Q: What does rSCAN give for TiVCo2Sb2 in P-4m2?
A: The calculated band gap is 0.00 eV.

Task: estimate the r2SCAN meta-GGA result for Hg2Ge2Bi3As in No. 5.
Answer: calculated band gap 0.00 eV